Calculated properties

orthorhombic lanthanum tantalate, (010)-oriented surface, 22.5 Å film by GGA-PBE -> mean nearest-neighbour (NN) spacing 2.036 Å, film thickness measured between the outermost atomic centers 20.72 Å, minimum nearest-neighbour distance 1.881 Å
PdNiGeSi (Pmc21), (010)-oriented surface, 17.8 Å film by r²SCAN -> electron work function 4.25 eV
CaCoNiAs2 (I-4m2) by GGA-PBEsol -> volume per atom 15.9 A^3/atom
boron nitride (P-6m2), atomically thin sheet, 5 layers by r2SCAN+rVV10 -> E_vac − E_CBM 1.09 eV; vs lab value: BN (cubic, F-43m): electron affinity -0.3 eV
LuGa3 (Pm-3m), neutral gallium vacancy, 32-atom cell by GGA-PBEsol (remark: doubtful) -> density of states within about 0.4 eV of the Fermi energy 0.360 states/eV per atom
aluminum nitride (F-43m), (110)-oriented surface, 7.8 Å film by PBE+D3(BJ) -> E_vac − E_CBM 3.22 eV; vs lab value: AlN (phase not stated): electron affinity 1.9 eV (clean surface, approximate)
zinc metasilicate (C2/m), (100)-oriented surface, 14.9 Å film by GGA-PBE -> valence band maximum below the vacuum level 6.41 eV
YTaMo3W (R3m) by r²SCAN (remark: doubtful: it includes the strain energy of another functional's geometry) -> formation energy 0.11 eV/atom